compound; case; theory; remark; result
an isolated pair of neutral Na and Ru atoms; lowest electronic state found, head-on collision, by centre-of-mass energy; scalar-relativistic CCSD(T); not checked against measurements; "distance of closest approach at 1000 eV 0.4926 angstrom; distance of closest approach at 3000 eV 0.3242 angstrom"
O-transfer step from adsorbed PFO to the Ru(0001) surface, PFO* → PF* + O*; -; r2SCAN+rVV10//rev-vdW-DF2; not checked against measurements; reaction energy E_rxn, non-interacting separate adsorbates -0.73 eV
amorphous In2O3; "O atom (bonded to 4 In; 3.05 Å from the defect) at interstitial H (charge -1; as a hydroxyl; nearest metals In at 2.6 Å, In at 2.6 Å, In at 2.8 Å, In at 2.9 Å and In at 3.0 Å)"; r²SCAN; "not checked against measurements; a learned potential made the glass; it may ionize in a larger cell; metals trap two of the electrons, and in HSE06 such forms are almost never as stable as charge +1; includes a lasting rearrangement of the glass; without the cell's charged background, about 0.2 eV higher per unit of positive charge; with the core hole its sign may differ"; "initial-state O 1s binding energy relative to the average for oxygen in the defect-free film 0.20 eV; initial-state ΔBE(O 1s) vs. the same atom without the defect 0.08 eV"
V_O + 2 H near the a-Al2O3/a-InGaZn4O7 interface; distance from interface 1 into the amorphous Al2O3: 0.1 Å; r²SCAN; "one site in one model; the passivant doesn't stay bonded at the defect; the same calculation in HSE06 missed its lab check"; thermodynamic charge-state transition energy (+4/+2) measured from the valence band top of amorphous InGaZn4O7 0.76 eV